A C atom (in C4F5; bonded to 2 F and C; one of 2 alike) of reacted hexafluorobutadiene (split into C4F5 (on Hf and O) and F (on Hf)) on fluorinated monoclinic HfO₂(001) surface with 7.6 bridging F atoms per nm² (adsorbed at an areal density of 0.95/nm²) was studied in r²SCAN on r²SCAN+rVV10 geometries (remark: one of several forms of this termination; the surface is metastable, as it has a lower form; other products may be lower), where its Q_Bader of C (ground state) equals 1.11 e, its net Bader charge of the core-ionized carbon atom, core-hole charge included equals 0.31 e, its increase in the adsorbate's Bader electron population with the core hole (an overestimate of the charge transfer) equals 0.25 and its spread of the C 1s initial-state shifts across like atoms (highest minus lowest) equals 0.08 eV.

the gas-phase dissociative ionization e⁻ + Ti(OMe)4(NHMe2) → Ti(OMe)3(NHMe2)⁺ + OCH3 + 2 e⁻ was studied in B2GP-PLYP-D3(BJ)//ωB97X-D3(BJ) (remark: not checked against measurements), where its reaction threshold energy from thermochemistry at 0 K equals 8.56 eV.

Within PBEsol ΔSCF on r²SCAN+rVV10 geometries, an O atom (in CHNiO2; bonded to C and Ni; one of 2 alike) of the adsorbed product of the step O-Ni(C5H5)* + HCOOH → O-Ni(O2CH)* + CpH (earlier: NiCp2 binds at O-H and loses Cp as CpH) on (101)-oriented α-cristobalite SiO₂ with a single-silanol surface concentration of 4.9 × 10¹⁴ cm⁻² (adsorbed at an areal density of 0.61/nm²) (remark: not checked against measurements; the product may have lower forms) is found to have an O 1s binding energy minus that of O bonded to C in gaseous HCOOH of -0.92 eV.

Within r²SCAN molecular dynamics, the recoil ejection of AlCl from the surface of Cl-modified Al(111) (4.8 Cl nm⁻² added to the bare surface) (kick along the outward normal to the group fragment of 1 Al and 1 Cl as a whole with ligands that it shared with its neighbours, which has 9 Al-Al and 1 Cl-Al bonds to the surface and whose Al lies 5.60 Å below the highest atom, 0.83 nm² cell at 0 K, one trajectory after a recoil of 5.005 eV) is found to have a polar ejection angle θ of Al₂Cl₄ at the moment of escape of 10 degrees, an in-plane centre-of-mass kinetic energy of the Al₂Cl₄ group as it comes free of 0.01 eV, an E_kin (rot. + vib.) of the outgoing Al₂Cl₄ as it escapes the surface of 1.05 eV, a slab kinetic energy as Al₂Cl₄ clears the surface of 0.14 eV and a maximum displacement magnitude among slab atoms when the Al₂Cl₄ has just cleared the surface of 0.21 Å.

Within r²SCAN on r²SCAN+rVV10 geometries, a C atom (in C4H12InN2; bonded to 3 H and N; C-N 1.46 Å; one of 2 alike) of the adsorbed product of the step O-H* + In(NMe2)3 → O-In(NMe2)2* + HNMe2 on hydroxylated (0001) surface of wurtzite ZnO with 5.6 bridging OH groups per nm² (adsorbed at an areal density of 0.92/nm²) (remark: the slab has an unscreened polarization field; the product may have lower forms) is found to have a Q_Bader of C (ground state) of 0.31 e, a net Bader charge of the core-ionized carbon atom, core-hole charge included of -0.78 e, an increase in the adsorbate's Bader electron population with the core hole (an overestimate of the charge transfer) of 0.17 and a spread of the C 1s initial-state shifts across like atoms (highest minus lowest) of 0.05 eV.

HCOOH adsorbed on Ru(0001) precovered with 1.3 hfac per nm² (1.59 nm² cell, hfac: hexafluoroacetylacetonate) was studied in RPBE//rev-vdW-DF2 (remark: the same calculation in rev-vdW-DF2 missed its lab check on clean surfaces; an adsorbed state may be short-lived; the clean surface's cell may differ in width), where its change in adsorption energy relative to the clean surface (positive = weaker binding) equals -0.10 eV.

Within GGA-PBEsol, zinc at the coincidence-lattice interface of rhodium (111) with the nitrogen-terminated (111) face of TiN (one impurity atom per 1.00 nm², near-coincidence match of 16:13 surface cells, in-plane rotation 13.9°, misfit accommodated by straining TiN -0.4% and -0.4%) (remark: the same calculation in r2SCAN missed its lab check; an idealized interface, with no sites tried inside the TiN) is found to have a change in Griffith work of interfacial separation per solute atom (Rice-Wang, negative if embrittling), solute on the TiN fracture surface of -0.01 eV.

Within PBEsol ΔSCF on r²SCAN+rVV10 geometries, a surface Si atom (bonded to 3 Si, and to Si of the adsorbate; 1.7 Å below the adsorbate-free surface's top heavy atom) beside reacted Si2H6 (split into H5NSi (with NH2 from the slab, with no bond to the surface) and SiH3 (on Si)) on Si(100)-(2×1) with every dimer capped by one NH₂ and one H, the NH₂ groups aligned on one side of the row (adsorbed at an areal density of 0.85/nm²) (remark: its lab check passed, but had no case like this; other products may be lower) is found to have a Si 2p3/2 binding energy (referenced to the vacuum level of the adsorbate-free surface, calibrated to one measured line) of 103.54 eV and a silicon 2p3/2 core-electron binding energy shift (ΔCEBE) from the same level in the substrate of 0.15 eV.